DFT results

compound; space group; functional; G-modulus [GPa]; elastic modulus [GPa]
B20 MnSi; P213; r2SCAN; 107; 269
Zr4Cu3; I4/mmm; r2SCAN; 46; 123
Y10Ge3Si3; P-62m; r2SCAN; 56; 135
TiV(PO4)2; R3; r2SCAN+U; 63; 165
LiGaTeS; Pna21; r2SCAN+rVV10; 19; 49
SrCaAg; P21/c; r2SCAN; 10; 26
Cu2TiSe3; C2/m; r2SCAN+rVV10; 31; 80
Y4HgTe3; Cmmm; r2SCAN+rVV10; 33; 84
K2ZrTe3; P21/c; r2SCAN; 6; 16
HfTa3C4; Pm-3m; r2SCAN; 229; 553
In3Si23; Pm-3n; r2SCAN; 52; 130
Ga2CS; I-42d; r2SCAN; 71; 177
Zr2ON2; Ibca; r2SCAN+rVV10; 100; 261
Pt3In7; Im-3m; r2SCAN; 49; 127
Na2Si2S5; Cmcm; r2SCAN+rVV10; 6; 17
BaCuAs; P63/mmc; r2SCAN; 38; 93
Ti3C2As; P63/mmc; r2SCAN; 99; 256
Y3FeO6; R-3; r2SCAN+U; 64.3; 170
CaMoN3; C2/m; r2SCAN; 53; 137
Ba2CuSn3; Fmmm; r2SCAN; 29; 70
Cs2Pt3Se4; Fmmm; r2SCAN; 9; 24
Sr2Ti3O8; C2/m; r2SCAN; 94; 236
NdIrGe; Pnma; r2SCAN; 43; 115
Cu2CoSiO5; P21; r2SCAN+U; 43; 117